Computed values

r2SCAN meta-GGA gives Mg8NiGa2 [C2/m] a magnitude of C_Q(Ga) of 11.9 MHz and a max. NQR freq. (Ga) of 6.52 MHz.